Simulation summary

We ran PBE on chromium iron nickel phosphide (CrFeNi2P2) (space group P-62m, hexagonal) ((0001) biaxial strain, ε = -1.5%) and found that its magnetic moment per atom is 0.43 μ_B/atom.